Within HSE06 hybrid DFT, the La_Ba defect in Ba₂ThAg₂Se₅ in C2/m (substituted fraction x = 1/6) (remark: doubtful) is found to have a total magnetization of the cell of 0.500 μB and a maximum atom-resolved spin moment of 0.095 μB.

Within DFT-LDA, a neutral Zn-on-In antisite in Y2Zn2In in P4/mbm (30-atom cell) is found to have a D(E) averaged from about 0.4 eV below to about 0.4 eV above EF of 0.816 states/eV per atom.

The (110) surface of Ir2CoGe4 in C2/m (9.8 Å film) was studied in BEEF-vdW, where its D(E) averaged from about 0.2 eV below to about 0.2 eV above EF equals 0.604 states/eV per atom.

Within GGA-PBEsol, the (110) surface of Pt3AuZn2 in P4/mmm (8.0 Å film) is found to have a specific surface energy of 1.8 J/m².

Within DFT-LDA, the Bi_Zn defect in ZnGaAlS₄ in I4̄ (substituted fraction x = 1/5) (remark: doubtful: it includes the strain energy of another functional's geometry) is found to have a substitutional energy of 3.6 eV.

Within r2SCAN meta-GGA, the (11-20) surface of LiCrSe2 in R-3m (11.0 Å film) is found to have a conduction band minimum below the vacuum level of 4.8 eV.

Within HSE06 hybrid DFT, Fe₂Ga₂S₅ in P6₃/mmc (remark: not the ground state; doubtful: it includes the strain energy of another functional's geometry) is found to have an enthalpy of formation of -0.8 eV per atom.

CdS (100) in P4₂/mnm (10.6 Å slab) was studied in r2SCAN meta-GGA, where its conduction band minimum below the vacuum level equals 4.3 eV. In the lab, CdS (P63mc) shows an electron affinity of 4.5 eV.

The P_N defect in SrTaNO₂ in P4mm (substituted fraction x = 1/6) was studied in PET-OMAD-S (machine-learned potential), where its substitutional energy equals 2.3 eV.

Within vdW-DF, the (001) surface of BaMgO2 in Pnma (12.0 Å film) is found to have a conduction band minimum below the vacuum level of 1.4 eV.

Cr substituting for Ni in VNi3Se4 in P-43m (1 in 12) was studied in BEEF-vdW (remark: doubtful: it includes the strain energy of another functional's geometry), where its substitutional energy equals 0.2 eV.

ordered Sn₀.₁₈₇₅Ge₀.₄₃₇₅Si₀.₃₇₅ in Cm was studied in optB88-vdW, where its D(E) averaged from about 0.4 eV below to about 0.4 eV above EF equals 0.056 states/eV per atom.

Ta substituting for Nb in TiNbWAl9 in Cm (1 in 5) was studied in r2SCAN+SOC, where its D(E) averaged from about 0.4 eV below to about 0.4 eV above EF equals 0.220 states/eV per atom.

PdAuSnSb (112̄0) in P3m1 (8.4 Å slab) was studied in DFT-LDA (remark: doubtful: it includes the strain energy of another functional's geometry), where its specific surface energy equals 1.0 J/m².

Within EAM (force field), the (110) surface of Ag3Cu7 in P4/mmm (6.0 Å film) is found to have a specific surface energy of 1.1 J/m².

PtI₃ in C2/c was studied in HSE12s, where its calculated largest eigenvalue gap in the neighborhood of the Fermi level equals 1.018 eV and its calculated E_gap (HOMO-LUMO) equals 1.018 eV.

Within BLYP, the Co_Ni defect in Ti₅Ni₄P₄ in P1̄ (substituted fraction x = 1/8) (remark: doubtful: it includes the strain energy of another functional's geometry) is found to have a substitutional energy of 0.2 eV.

Within PET-OMAD-S (machine-learned potential), Au₅Zn₂ in C2/c is found to have a cell volume per atom of 16 Å³/atom.

Nb₃CrAl₂C₂ (112̄0) in P3m1 (6.1 Å slab) was studied in r2SCAN meta-GGA (remark: doubtful), where its specific surface energy equals 2.5 J/m².

Ta₃S₄ in P6₃/m was studied in rMS-RPBEl (remark: doubtful: it includes the strain energy of another functional's geometry), where its enthalpy of formation equals -0.9 eV per atom.

Ti₂Pt₃Zn (100) in C2/m (12.3 Å slab) was studied in SOGGA, where its net magnetization equals 0.1 μB/atom.

CoPdPt2Se6 in R-3 was studied in r2SCAN meta-GGA, where its D(E) averaged from about 0.4 eV below to about 0.4 eV above EF equals 0.371 states/eV per atom, its GH equals 22.08 GPa, its E_VRH equals 59.48 GPa, its c11 equals 147.6 GPa, its c12 equals 60.41 GPa and its c13 equals 42.28 GPa.

The Hg_Al defect (next to 6 Al and 6 Co) in Co₂Al₅ in P6₃/mmc (substituted fraction x = 1/20) was studied in PET-OMat-S (machine-learned potential), where its substitutional energy equals 2.2 eV.

The Pt_Ir defect in Sr₂IrCoSi₂ in P4̄m2 (substituted fraction x = 1/4) was studied in HSE06 hybrid DFT, where its D(E) averaged from about 0.4 eV below to about 0.4 eV above EF equals 0.376 states/eV per atom.